crystal, symmetry, functional, shear modulus G [GPa], Young's modulus of elasticity [GPa]
barium iridium germanide (BaIrGe3), I4mm, r2SCAN meta-GGA, 48, 122
HfTi2Ir5, Amm2, r2SCAN meta-GGA, 124, 323
YOI, P4/nmm, r2SCAN meta-GGA, 19, 46
Co-Pd-Pt compound CoPd2Pt2, R-3m, r2SCAN meta-GGA, 84, 223
lanthanum tin carbide (La6Sn2C), Fm-3m, r2SCAN meta-GGA, 21, 55
Sc-Hf-Pd-Al compound Sc3Hf3Pd2Al4, F-43m, r2SCAN meta-GGA, 61, 155
Sn(OH)F3, P21/m, r2SCAN+rVV10, 34, 81
lithium hafnium nitride (Li2HfN2), P-3m1, r2SCAN meta-GGA, 129, 298
lanthanum bismuth telluride (La3BiTe3), P213, r2SCAN+rVV10, 31, 79
NaBa12Ag6, Im-3, r2SCAN meta-GGA, 6, 15
As6S5, P1, r2SCAN+rVV10, 5, 14
tin telluride (Sn2Te3), R-3m, DFT (PBEsol), 10, 28